Simulation summary

Crystal  Space group  Method  Result
Mg3Rh2Si  Fd-3m, no. 227  DFT-r2SCAN  shortest Rh–Si bond length 2.52 Å; shortest Mg–Rh bond length 2.71 Å
MnIrSi  Pnma, no. 62  DFT-r2SCAN  shortest Ir–Si bond length 2.34 Å; shortest Mn–Si bond length 2.68 Å
TaRh2Au  P4/mmm, no. 123  DFT-r2SCAN  shortest Rh–Au bond length 2.75 Å; shortest Ta–Rh bond length 2.75 Å
Ba2GeSi  Amm2, no. 38  DFT-r2SCAN  shortest Ge–Si bond length 2.57 Å; shortest Ba–Ge bond length 3.43 Å; shortest Ba–Si bond length 3.43 Å
Tb5Br8  C2/m, no. 12  r2SCAN+rVV10  shortest Tb–Br bond length 2.82 Å
NiTi2O2(PO4)2  P21/c  r2SCAN+U  shortest P–O bond length 1.52 Å; shortest Ti–O bond length 1.75 Å; shortest Ni–O bond length 2.05 Å
AuTi5N4  R-3m  DFT-r2SCAN  shortest Ti–N bond length 2.06 Å; shortest Au–Ti bond length 2.84 Å
WO(P2O7)  P2_1/c, no. 14  DFT-r2SCAN  shortest P–O bond length 1.45 Å; shortest W–O bond length 1.67 Å
Hf2RhAs  P2_1/m, no. 11  DFT-r2SCAN  shortest Rh–As bond length 2.59 Å; shortest Hf–Rh bond length 2.69 Å; shortest Hf–As bond length 2.70 Å
ScIrGe2  Immm  DFT-r2SCAN  shortest Ge–Ge distance 2.41 Å; shortest Ir–Ge bond length 2.42 Å; shortest Sc–Ge bond length 2.83 Å; shortest Sc–Ir bond length 3.07 Å
Zr8Cu  I4/mmm, no. 139  DFT-r2SCAN  shortest Zr–Cu bond length 3.09 Å; shortest Zr–Zr distance 3.11 Å
U2CoC2H  Immm, no. 71  DFT-r2SCAN  shortest Co–H bond length 1.79 Å; shortest Co–C bond length 1.96 Å; shortest U–C bond length 2.28 Å
C8H13BaCoNO10  P-1, no. 2  r2SCAN+U+rVV10  shortest O–H bond length 0.97 Å; shortest C–H bond length 1.09 Å; shortest C–O bond length 1.24 Å; shortest C–N bond length 1.47 Å; shortest Co–O bond length 2.02 Å; shortest Ba–O bond length 2.72 Å
Co2HTeO6  P1  r2SCAN+U  shortest H–O bond length 0.98 Å; shortest Co–O bond length 1.88 Å; shortest Te–O bond length 1.89 Å
CaTiN2  R-3m, no. 166  DFT-r2SCAN  shortest Ti–N bond length 2.12 Å; shortest Ca–N bond length 2.42 Å
Sc5Pd4Pt  P4/mmm, no. 123  DFT-r2SCAN  shortest Sc–Pt bond length 2.84 Å; shortest Sc–Pd bond length 2.85 Å
SrAl12  I4/mmm, no. 139  DFT-r2SCAN  shortest Al–Al distance 2.69 Å; shortest Sr–Al bond length 3.33 Å
Lu2O2(CO3)  Cmcm, no. 63  DFT-r2SCAN  shortest C–O bond length 1.26 Å; shortest Lu–O bond length 2.22 Å
C20H30F6FeP  C2/m, no. 12  r2SCAN+rVV10  shortest C–H bond length 1.09 Å; shortest C–C distance 1.43 Å; shortest P–F bond length 1.61 Å; shortest Fe–C bond length 2.04 Å
In3SeBr7  P3m1  r2SCAN+rVV10  shortest In–Se bond length 2.63 Å; shortest In–Br bond length 2.70 Å
Pt2ZnGa3  Pmc2_1, no. 26  DFT-r2SCAN  shortest Pt–Ga bond length 2.51 Å; shortest Pt–Zn bond length 2.66 Å
SrRu2Ga5  Immm, no. 71  DFT-r2SCAN  shortest Ru–Ga bond length 2.40 Å; shortest Sr–Ga bond length 3.35 Å
CaRhP  I4_1md, no. 109  DFT-r2SCAN  shortest Rh–P bond length 2.27 Å; shortest Ca–Rh bond length 3.01 Å
Sc4Ta2Ga3C3  C2/c, no. 15  DFT-r2SCAN  shortest Ta–C bond length 2.12 Å; shortest Sc–C bond length 2.31 Å; shortest Ga–Ga distance 2.69 Å
CsCaFe2Cl8  C2/m, no. 12  r2SCAN+U+rVV10  shortest Fe–Cl bond length 2.22 Å; shortest Ca–Cl bond length 2.70 Å; shortest Cs–Cl bond length 3.46 Å
HoRu2Ge2  I4/mmm, no. 139  DFT-r2SCAN  shortest Ru–Ge bond length 2.42 Å; shortest Ho–Ru bond length 3.23 Å
Sc4Ru2CuIn  R-3m, no. 166  DFT-r2SCAN  shortest Sc–Cu bond length 2.71 Å; shortest Sc–Ru bond length 2.76 Å; shortest Sc–In bond length 2.90 Å
TiPd6In  P4/mmm  DFT-r2SCAN  shortest Pd–Pd distance 2.73 Å; shortest Ti–Pd bond length 2.73 Å; shortest Pd–In bond length 2.79 Å
RbAm(NH2)3  C2/c, no. 15  DFT-r2SCAN  shortest N–H bond length 1.02 Å; shortest Am–N bond length 2.59 Å; shortest Rb–N bond length 3.09 Å
CsRb2ScI6  R3, no. 146  r2SCAN+rVV10  shortest Sc–I bond length 2.90 Å; shortest Rb–I bond length 3.59 Å; shortest Cs–I bond length 3.64 Å
Bi2AlSe2BrCl4  P-1, no. 2  r2SCAN+rVV10  shortest Al–Cl bond length 2.14 Å; shortest Bi–Se bond length 2.79 Å; shortest Bi–Br bond length 3.17 Å
BaSnGe  P63/mmc  DFT-r2SCAN  shortest Sn–Ge bond length 2.78 Å; shortest Ba–Ge bond length 3.33 Å; shortest Ba–Sn bond length 3.51 Å